DFT results

Formula; Symmetry; Case; measured; Method; Remark; Result
TiNbMo2; C2/m; -; -; LDA; -; lowest zone-center optical phonon frequency (negative if imaginary) 174.2 cm-1
InAl2PAs2; Imm2; (010) plane strained biaxially by +1.2%; -; GGA-PBE; doubtful; "direction-averaged optical dielectric constant 10.46; long-wavelength index of refraction (isotropic average) 3.234"
Mg5Zn3S4Se4; Cm; -; -; PET-MAD-S 1.6 (machine-learned potential); -; lowest zone-center optical phonon frequency (negative if imaginary) 47.22 cm-1
Sb2RuCoO6; P4mm; at 1 GPa; -; rev-vdW-DF2; -; net magnetization 0.24 μB/atom
InGaSe2; P3m1; -; -; PBEsol+D3(BJ); -; directionally averaged hole effective mass (harmonic mean) 0.173 m0
KNa2AgO2; I4mm; -; -; GGA-PBEsol; -; "lowest zone-center optical phonon frequency (negative if imaginary) 83.96 cm-1; direction-averaged optical dielectric constant 3.481; long-wavelength index of refraction (isotropic average) 1.866; linear birefringence (e-ray index minus o-ray index) 0.104"
ordered Ge0.75Si0.25; R3m; -; -; GGA-PBE; -; mean atomic volume 23.0 Å3/atom
CdHgSeTe; R3m; -; -; GGA-PBEsol; -; formation energy -0.28 eV atom⁻¹
Ag2Cu3; R-3m; -; -; r²SCAN; -; mean atomic volume 14.0 Å3/atom
rhombohedral bismuth; -; strained +3% in shear between [1-100] and [0001]; -; revPBE+D3(BJ); -; "energy difference ΔE with respect to the unstrained lattice 2.755 meV/atom; shearing stress (τ) 0.825 GPa"
ordered Sc0.8Ga0.2N; I4/mmm; -; -; GGA-PBE; -; formation energy -1.50 eV atom⁻¹
hexagonal close-packed aluminum; -; -; Al (Fm-3m): density 2.7 g/cm³ (cast); GGA-PBE; -; "density ρ 2.695 g/cm^3; average distance from each atom to its closest neighbor 2.839 Å; cell parameter a 2.839 Å; length of lattice vector c 4.765 Å; shortest interatomic distance involving Al 2.839 Å"
WC-type molybdenum monocarbide; -; -; -; MACE-MPA-0 (machine-learned potential); without LO-TO splitting; highest optical phonon frequency at Γ 506 cm-1
Ru3RhCo2Al6; Cm; (001) plane strained biaxially by -1.2%; -; GGA-PBEsol; doubtful; mean density of states in a window of roughly ±0.4 eV centred on EF 0.464 states/eV per atom
Ba2NiWS6; Fm-3m; -; -; revPBE; -; mean density of states in a window of roughly ±0.2 eV centred on EF 0.360 states/eV per atom
PbSrZr2O6; Amm2; in the BaSrZr2O6 lattice; -; GGA-PBEsol; -; "average distance from each atom to its closest neighbor 2.130 Å; average of the 12 shortest interatomic distances from the Pb site 2.986 Å"
Ti3W3Zn4; Amm2; -; -; PET-OMAD-S (machine-learned potential); -; formation energy 0.10 eV atom⁻¹
Ir2Co3Ni; C2/m; -; -; SevenNet-0 (machine-learned potential); without LO-TO splitting; highest optical phonon frequency at Γ 269 cm-1
Co3NiGe2; Pm; -; -; GGA-PBEsol; -; mean atomic volume 11.2 Å3/atom
Ca3PbF8; Cmmm; -; -; GGA-PBEsol; -; electron effective mass 1.20 m0
Ca2ZrTiO6; Pmm2; -; -; GGA-PBEsol; doubtful: it includes the strain energy of another functional's geometry; formation energy -3.20 eV atom⁻¹
MnAuNiGe; F-43m; -; -; r²SCAN; -; calculated band gap Eg 0.00 eV
Hg2Mn4Se5Te; P3m1; -; -; SevenNet-l3i5 (machine-learned potential); -; "isotropic shear modulus μ (Hill approximation) 9.36 GPa; VRH Young's modulus 26.18 GPa; elastic modulus C11 59.91 GPa; elastic modulus C12 43.84 GPa; elastic modulus C13 34.84 GPa; elastic modulus C33 49.01 GPa"
Sr3TiO5; I4/mcm; -; -; GGA-PBEsol; doubtful; directionally averaged hole effective mass (harmonic mean) 1.544 m0
Ga2SbCl; P-6m2; -; -; GGA-PBE; doubtful: it includes the strain energy of another functional's geometry; formation energy -0.24 eV atom⁻¹
Ti2Ag; I4/mmm; -; -; EAM (force field); without LO-TO splitting; highest optical phonon frequency at Γ 242 cm-1
Al4P3As; Amm2; +2.4% uniaxial strain along [010], other dimensions held; -; rSCAN; doubtful; electron effective mass 0.31 m0
MnWSb2; P-3m1; -; -; GGA-PBE; -; mean atomic volume 20.6 Å3/atom
GaAl2P3; I-4m2; (100) plane strained biaxially by +2%; -; rSCAN; -; mean atomic volume 21.1 Å3/atom
TaVN2; P-6m2; (10-10) plane strained biaxially by -1.2%; -; GGA-PBE; doubtful; mean density of states in a window of roughly ±0.2 eV centred on EF 0.095 states/eV per atom
ordered HfS1.5Se0.5; P3m1; (0001) plane strained biaxially by +3%; -; PBE+D3(BJ); -; (0001) out-of-plane strain -1.316 %
ordered W0.5Mo0.5S2; P-6m2; +2% (0001) biaxial strain, out-of-plane dimension fixed; -; GFN1-xTB (tight binding); doubtful: it relaxed to a cell whose proportions differ from the given one's by over 8%; "energy difference ΔE with respect to the unstrained lattice 9.061 meV/atom; half-trace of the in-plane stress tensor (compression negative) 4.034 GPa"